At the rev-vdW-DF2 level, the reaction Al(iPr-amd)I* → Al(iPr-amd)* + I* on Al/Cu-terminated θ-CuAl2(101) (iPr-amd: N,N'-diisopropylacetamidinate) shows a transition-state Al–I bond length for the bond being broken of 3.29 Å, a magnitude of the imaginary frequency at the transition state in the rigid-slab approximation of 41 1/cm, a net Bader charge of the adsorbate at the transition state of 0.29 e and a ZPE correction to the forward barrier of -0.01 eV.
At the B3LYP-D4/C-PCM level, the second transition state in the aqueous cleavage of the Si-C bond of Si(OH)3-CH2Si(OH)3 (a cluster model of SiC or SiCO) by acid hydrolysis with H3O⁺ (3 further explicit waters, etchant at 1 mol/L, dissociative path; at this point: Si-C breaks and H transfer) shows a Si–C(leaving group) distance of 2.859 Å and a magnitude of the imaginary wavenumber of 368 1/cm.